Relaxed structures from a DFT study of Al on C's site next to Mg on C's site in C (Fd-3m)

They can include metastable forms and reference structures, such as a clean host or a free molecule. Learned potentials proposed many of the starting structures, and made any amorphous part.

A periodic cell (AlC254Mg, charge +1, net moment 2 μB), relaxed in r2SCAN:
256
Lattice="-7.1201 7.1201 7.1201 7.1201 -7.1201 7.1201 7.1201 7.1201 -7.1201" pbc="T T T"
C 6.227 6.223 -6.22
C 7.119 5.338 -5.335
C 5.338 7.12 -5.334
C 6.228 4.449 -4.448
C 4.45 6.23 -4.447
C 3.565 3.562 -3.562
C 7.115 3.56 -3.559
C 5.34 5.34 -3.561
C 3.564 7.126 -3.559
C 2.681 2.677 -2.668
C 4.452 4.449 -2.674
C 7.999 4.454 -2.668
C 2.678 6.239 -2.673
C 6.228 6.231 -2.673
C 4.451 8.012 -2.672
C 2.67 9.788 -2.671
C 9.756 2.682 -2.648
C 3.565 1.781 -1.779
C 7.112 1.78 -1.779
C 1.799 3.578 -1.777
C 5.339 3.555 -1.785
C 8.871 3.566 -1.759
C 3.564 5.34 -1.788
C 7.114 5.34 -1.783
C 5.339 7.119 -1.786
C 3.559 8.9 -1.784
C 1.781 10.676 -1.779
C 10.623 1.775 -1.74
C 2.679 0.892 -0.883
C 6.226 0.891 -0.891
C 9.752 0.892 -0.859
C 4.451 2.669 -0.89
C 7.993 2.669 -0.879
C 6.226 4.44 -0.899
C 2.679 4.456 -0.889
C 0.891 6.238 -0.888
C 4.45 6.219 -0.906
C 2.665 8.008 -0.9
C 0.934 2.698 -0.844
C 0.005 -0.006 0.015
C 3.563 0 0.003
C 7.115 0.005 0
C 10.661 -0.003 0.02
C 1.8 1.784 0.022
C 5.338 1.779 0
C 8.879 1.779 0.019
C 0.002 3.578 0.02
C 3.563 3.559 0.001
C 7.111 3.555 0.001
C 1.778 5.34 0
C 5.34 5.322 -0.02
C 3.553 7.099 -0.028
C 1.761 8.898 -0.018
C -0.001 10.676 0.003
C 2.672 -0.892 0.893
C 6.231 -0.88 0.886
C 9.783 -0.891 0.9
C 0.896 0.892 0.9
C 4.451 0.891 0.892
C 8 0.893 0.9
C 11.562 0.889 0.902
C -0.89 2.677 0.902
C 2.68 2.671 0.901
C 6.225 2.667 0.892
C 9.785 2.669 0.896
C 4.45 4.445 0.886
C 8.01 4.44 0.884
C 0.89 4.456 0.9
C -0.894 6.239 0.9
C 2.664 6.224 0.885
C 6.227 6.199 0.853
C 0.879 8.008 0.886
C 4.437 7.988 0.857
C -0.892 9.789 0.892
C 2.659 9.779 0.881
C 0.891 11.567 0.893
C 5.344 7.08 1.724
C 3.442 8.786 1.663
C 3.564 -1.78 1.785
C 7.14 -1.752 1.774
C 10.68 -1.781 1.785
C 1.781 0 1.785
C 5.339 0.004 1.78
C 8.899 0.008 1.786
C -0.001 1.781 1.786
C 3.564 1.78 1.785
C 7.114 1.78 1.785
C 10.677 1.782 1.786
C -1.783 3.562 1.786
C 1.78 3.559 1.785
C 5.337 3.554 1.778
C 8.9 3.556 1.781
C -0.009 5.34 1.786
C 3.555 5.333 1.776
C 7.122 5.32 1.763
C -1.781 7.126 1.785
C 1.751 7.099 1.774
C -0.005 8.9 1.78
C -1.781 10.675 1.785
C 1.779 10.675 1.785
C 2.66 -2.661 2.682
C 9.794 -2.666 2.671
C 6.251 -2.637 2.659
C 0.882 -0.883 2.673
C 4.449 -0.885 2.67
C 8.02 -0.874 2.672
C -0.893 0.891 2.673
C 2.67 0.891 2.672
C 6.227 0.893 2.672
C 9.79 0.894 2.673
C -2.67 2.669 2.673
C 0.889 2.669 2.673
C 4.45 2.667 2.672
C 8.009 2.668 2.671
C -0.895 4.449 2.673
C 2.665 4.445 2.671
C 6.23 4.438 2.663
C -2.669 6.23 2.671
C 0.873 6.219 2.672
C 4.443 6.222 2.664
C -0.894 8.012 2.672
C 2.636 7.989 2.659
C -2.669 9.789 2.672
C 0.884 9.79 2.67
Mg 4.755 9.483 2.977
C 5.328 5.32 3.55
C 7.159 -3.504 3.566
C 1.761 -1.762 3.562
C 5.338 -1.765 3.56
C 8.917 -1.76 3.561
C -0.005 0.004 3.56
C 3.559 0.004 3.561
C 7.12 0.007 3.561
C -1.781 1.78 3.56
C 1.779 1.779 3.559
C 5.339 1.78 3.56
C 8.899 1.781 3.561
C -3.556 3.555 3.561
C -0.007 3.555 3.561
C 3.557 3.554 3.558
C 7.12 3.554 3.559
C -1.782 5.34 3.561
C 1.759 5.322 3.561
C -3.556 7.12 3.559
C -0.008 7.119 3.561
C 3.502 7.08 3.566
C -1.781 8.9 3.56
C 1.764 8.901 3.56
C 3.442 -3.443 3.675
C 8.04 -2.633 4.448
C 0.888 0.891 4.447
C 4.451 0.893 4.449
C 8.008 0.893 4.449
C -0.893 2.668 4.448
C 2.67 2.667 4.447
C 6.228 2.667 4.449
C -2.67 4.449 4.449
C 0.879 4.44 4.447
C 8.016 4.44 4.448
C -4.441 6.223 4.448
C -0.894 6.231 4.449
C 2.632 6.199 4.448
C 6.225 6.169 4.446
C -2.669 8.012 4.449
C -0.894 9.788 4.449
C 6.303 -4.264 4.525
C 4.437 -2.637 4.472
C 2.665 -0.88 4.452
C 6.231 -0.881 4.452
C 4.442 4.438 4.452
C 4.263 7.936 4.525
C 0.88 8.008 4.452
C 7.124 -1.763 5.346
C 1.779 0.005 5.337
C 5.339 0.007 5.341
C 8.899 0.004 5.336
C 0 1.78 5.334
C 3.564 1.78 5.335
C 7.115 1.781 5.337
C -1.781 3.56 5.336
C 1.779 3.555 5.333
C 5.338 3.554 5.341
C -3.557 5.338 5.341
C -0.005 5.34 5.336
C 3.541 5.32 5.343
C 7.125 5.325 5.347
C -5.326 7.114 5.347
C -1.782 7.124 5.337
C 1.762 7.115 5.346
C 7.196 -5.262 5.417
C 5.344 -3.504 5.381
C 3.553 -1.752 5.361
C 5.261 7.043 5.417
C 4.443 -4.444 6.239
C 2.664 -2.665 6.237
C 0.891 -0.892 6.222
C 4.45 -0.874 6.241
C -0.889 0.888 6.221
C 2.678 0.893 6.221
C 6.228 0.893 6.229
C -2.671 2.67 6.225
C 0.9 2.669 6.215
C 4.45 2.668 6.23
C 8.002 2.668 6.223
C -4.448 4.447 6.232
C 2.663 4.44 6.232
C 6.227 4.44 6.237
C -0.89 4.454 6.22
C -6.23 6.229 6.232
C -2.669 6.237 6.223
C 0.881 6.228 6.232
C 6.225 -6.226 6.292
C 6.227 -2.633 6.262
C 4.421 6.185 6.276
C 5.328 -5.33 7.141
C 3.555 -3.556 7.127
C 1.778 -1.779 7.12
C 5.34 -1.76 7.139
C 0.004 -0.005 7.103
C 3.564 0.008 7.121
C 7.114 0.004 7.121
C -1.782 1.781 7.105
C 1.797 1.779 7.1
C 5.34 1.781 7.12
C -3.556 3.555 7.121
C 0.02 3.566 7.092
C 3.56 3.556 7.122
C -5.338 5.337 7.124
C 1.779 5.341 7.12
C 5.335 5.319 7.142
C -1.779 5.358 7.102
C 4.45 -2.666 8.016
C 2.679 -0.891 8.005
C 0.92 0.892 7.973
C 4.452 0.894 8.012
C -0.869 2.682 7.977
C 2.674 2.669 8.006
C 4.448 4.439 8.022
C -2.66 4.459 8.001
C 0.895 4.455 8.005
C 0.039 1.775 8.844
C -1.667 3.677 8.783
C 3.563 -1.781 8.901
C 1.799 -0.003 8.883
C 3.565 1.782 8.898
C 1.786 3.564 8.896
C -0.817 0.816 9.605
C 2.68 -2.681 9.79
C 0.934 -0.936 9.763
C 2.681 0.889 9.783
C 0.897 2.676 9.784
C 0.076 -0.077 10.602
C 1.8 -1.801 10.676
C 1.799 1.79 10.67
Al -1.134 1.133 11.327
C 0.95 0.894 11.566

A periodic cell (AlC254Mg, net moment 1 μB), relaxed in r2SCAN:
256
Lattice="-7.1201 7.1201 7.1201 7.1201 -7.1201 7.1201 7.1201 7.1201 -7.1201" pbc="T T T"
C 7.124 7.098 -7.091
C 6.228 6.217 -6.211
C 7.112 5.34 -5.33
C 5.338 7.119 -5.333
C 6.226 4.448 -4.444
C 4.449 6.231 -4.445
C 3.562 3.559 -3.559
C 7.113 3.563 -3.556
C 5.337 5.34 -3.557
C 3.56 7.121 -3.558
C 5.338 8.9 -3.56
C 6.226 2.669 -2.67
C 9.781 2.68 -2.663
C 4.449 4.449 -2.67
C 8.002 4.456 -2.67
C 2.67 6.232 -2.671
C 6.227 6.232 -2.671
C 4.449 8.011 -2.67
C 2.67 9.788 -2.671
C 3.563 1.779 -1.78
C 7.113 1.782 -1.776
C 5.338 3.556 -1.783
C 8.891 3.566 -1.775
C 3.556 5.337 -1.782
C 7.117 5.341 -1.783
C 5.339 7.12 -1.783
C 3.559 8.901 -1.783
C 10.637 1.78 -1.705
C 6.226 0.895 -0.891
C 13.37 0.852 -0.85
C 4.449 2.669 -0.891
C 8.002 2.67 -0.884
C 11.53 2.691 -0.85
C 2.662 4.444 -0.895
C 6.229 4.442 -0.898
C 9.779 4.459 -0.883
C 4.45 6.225 -0.896
C 2.663 8.012 -0.896
C 0.897 13.341 -0.883
C 9.752 0.891 -0.847
C 3.563 0.006 -0.001
C 7.113 0.009 0.001
C 10.672 -0.007 0.021
C 1.786 1.778 0.005
C 5.337 1.782 0.001
C 8.877 1.78 0.025
C 3.556 3.557 -0.003
C 7.118 3.557 0
C 10.656 3.566 0.03
C 1.774 5.336 -0.004
C 5.344 5.323 -0.016
C 3.557 7.118 -0.009
C 1.761 8.906 -0.016
C 4.458 8.02 0.838
C 2.666 -0.879 0.888
C 6.226 -0.872 0.88
C 9.786 -0.892 0.901
C 0.891 0.888 0.898
C 4.449 0.895 0.891
C 7.997 0.894 0.902
C 11.567 0.889 0.899
C 2.67 2.667 0.891
C 6.227 2.669 0.891
C 9.776 2.67 0.909
C 0.882 4.443 0.88
C 4.45 4.443 0.885
C 8.015 4.44 0.891
C 2.669 6.231 0.892
C 6.262 6.192 0.854
C 0.882 8.012 0.885
C -0.893 9.789 0.891
C 2.63 9.823 0.854
C 0.878 11.577 0.891
C 5.434 7.051 1.716
C 3.489 8.996 1.716
C 3.55 -1.758 1.774
C 10.683 -1.781 1.786
C 7.125 -1.749 1.761
C 1.777 0.007 1.783
C 5.337 0.009 1.779
C 8.898 0.005 1.786
C -0.003 1.78 1.78
C 3.559 1.783 1.781
C 7.113 1.78 1.788
C 10.677 1.779 1.787
C -1.781 3.559 1.78
C 1.774 3.556 1.775
C 5.339 3.556 1.78
C 8.898 3.553 1.79
C -0.005 5.336 1.775
C 3.556 5.33 1.779
C 7.14 5.319 1.779
C -1.779 7.121 1.781
C 1.768 7.118 1.779
C -0.005 8.901 1.78
C -1.781 10.674 1.788
C 1.757 10.702 1.779
C 6.236 -2.629 2.641
C 9.798 -2.668 2.67
C 2.629 -2.624 2.672
C 0.876 -0.877 2.674
C 4.444 -0.877 2.668
C 8.011 -0.881 2.67
C -0.894 0.893 2.672
C 2.668 0.896 2.671
C 6.226 0.894 2.673
C 9.789 0.891 2.675
C -2.669 2.667 2.672
C 0.886 2.67 2.668
C 4.449 2.669 2.671
C 8.007 2.667 2.676
C -0.892 4.448 2.668
C 2.662 4.443 2.671
C 6.237 4.439 2.671
C -2.666 6.229 2.671
C 0.881 6.224 2.671
C 4.459 6.176 2.68
C -0.892 8.01 2.671
C 2.615 8.02 2.68
C -2.668 9.787 2.673
C 0.878 9.798 2.671
Mg 4.679 8.24 2.895
C 3.512 -3.48 3.556
C 1.755 -1.753 3.559
C 5.331 -1.76 3.563
C 8.908 -1.771 3.557
C -0.008 0.008 3.56
C 3.554 0.011 3.56
C 7.117 0.004 3.561
C 1.777 1.784 3.558
C 5.338 1.781 3.56
C 8.899 1.779 3.563
C -3.553 3.553 3.56
C -0.005 3.556 3.559
C 3.558 3.557 3.561
C 7.122 3.554 3.564
C -1.778 5.339 3.558
C 1.762 5.323 3.565
C 5.35 5.322 3.572
C -3.551 7.116 3.56
C -0.005 7.119 3.561
C -1.78 8.899 3.56
C 1.76 8.912 3.572
C 3.492 7.054 3.654
C 8.002 -2.677 4.433
C 6.225 -0.885 4.449
C 0.885 0.898 4.448
C 4.45 0.894 4.448
C -0.892 2.669 4.448
C 2.669 2.669 4.449
C -2.664 4.446 4.448
C -0.892 6.23 4.449
C -2.667 8.011 4.448
C -4.447 9.787 4.449
C 4.401 -2.615 4.473
C 2.651 -0.866 4.451
C 8.007 0.89 4.45
C 6.228 2.668 4.45
C 0.88 4.441 4.451
C 4.448 4.439 4.458
C 8.015 4.443 4.45
C -4.428 6.213 4.451
C 2.631 6.192 4.483
C 6.239 6.222 4.458
C 0.878 8.01 4.458
C 4.393 7.955 4.684
C 8.89 -3.573 5.331
C 7.106 -1.789 5.331
C 3.529 -1.741 5.344
C 1.775 0.013 5.334
C 5.337 0.004 5.34
C 8.895 -0.003 5.338
C 0 1.784 5.335
C 3.565 1.781 5.335
C 7.115 1.78 5.337
C -1.778 3.562 5.335
C 1.778 3.557 5.34
C 5.341 3.555 5.344
C 8.899 3.558 5.337
C -3.549 5.337 5.334
C -0.005 5.339 5.34
C 7.124 5.333 5.345
C -5.303 7.091 5.344
C -1.781 7.126 5.335
C 5.224 -3.485 5.384
C 3.556 5.32 5.361
C 1.758 7.118 5.361
C 5.338 7.078 5.415
C 8.004 -4.477 6.219
C 6.201 -2.675 6.219
C 0.894 -0.889 6.221
C 4.444 -0.879 6.233
C 8.003 -0.897 6.225
C -0.884 0.891 6.221
C 2.679 0.895 6.22
C 6.228 0.89 6.229
C -2.671 2.678 6.221
C 0.893 2.67 6.226
C 4.453 2.667 6.229
C 8 2.67 6.222
C 2.668 4.44 6.238
C 6.229 4.444 6.236
C -4.45 4.455 6.221
C -0.891 4.455 6.226
C -2.667 6.241 6.22
C 0.878 6.229 6.238
C -4.44 8.006 6.233
C 4.449 6.193 6.273
C 5.339 -5.34 7.129
C 7.106 -3.573 7.102
C 1.778 -1.779 7.121
C 5.336 -1.772 7.125
C 0.019 -0.002 7.101
C 3.564 0.005 7.119
C 7.115 -0.003 7.117
C -1.77 1.791 7.105
C 1.802 1.779 7.1
C 5.341 1.779 7.121
C -3.563 3.58 7.101
C 0.002 3.564 7.117
C 3.567 3.554 7.121
C 7.115 3.559 7.12
C -5.34 5.34 7.121
C 1.779 5.341 7.122
C 5.338 5.319 7.145
C -1.782 5.364 7.1
C 6.227 -4.452 8.009
C 4.446 -2.667 8.018
C 2.679 -0.892 8.008
C 6.225 -0.888 8.011
C 0.932 0.891 7.976
C 4.453 0.891 8.011
C -0.884 2.677 8.009
C 2.686 2.668 8
C 4.452 4.439 8.022
C -2.671 4.493 7.976
C 0.894 4.455 8.006
C 3.565 -1.782 8.904
C 1.801 -0.009 8.894
C 0.073 1.773 8.861
C 3.568 1.778 8.899
C -1.789 3.635 8.861
C 1.81 3.567 8.881
C -0.659 0.836 9.746
C -2.726 2.903 9.746
C 2.682 -2.683 9.794
C 0.934 -0.929 9.792
C 2.682 0.886 9.788
C 0.929 2.677 9.761
C 0.078 3.64 10.563
C 1.806 -1.804 10.679
C 0.079 -0.047 10.676
C 1.799 1.773 10.683
Al -1.203 2.358 11.295
C 0.943 0.842 11.593
C 0.074 1.665 12.504
